formula & case & method & remark & initial-state O 1s binding-energy shift (relative to its element's mean in the defect-free film) [eV] & initial-state O 1s binding-energy shift (relative to the same atom without the defect) [eV] \\
\hline
amorphous phase of In-Ga-Zn-O with 2:1:1 cation stoichiometry & O atom (bonded to 3 In and 1 Ga; 2.52 Å from the defect) at an O vacancy (charge +2; the missing O was bonded to 3 In and 1 Zn; nearest metals In at 2.2 Å, In at 2.2 Å, In at 2.4 Å, Zn at 2.9 Å and In at 3.6 Å) & r2SCAN & not checked against measurements; a learned potential made the glass; includes a lasting rearrangement of the glass; without the cell's charged background, about 0.2 eV higher per unit of positive charge; with the core hole its sign may differ & 0.54 & 0.19 \\